- CHF3 adsorbate on monoclinic HfO2(001) bearing 7.6 bridging F per nm² from fluorination, associative (non-dissociative) adsorption at 0.95 nm⁻²: r²SCAN+rVV10 (remark: one of several forms of this termination; the surface is metastable, as it has a lower form) min. d(F–Hf), adsorbate F to surface Hf 2.39 angstrom, largest change in carbon-fluorine bond length on adsorption 0.069 angstrom, largest change in carbon-hydrogen bond length on adsorption -0.004 angstrom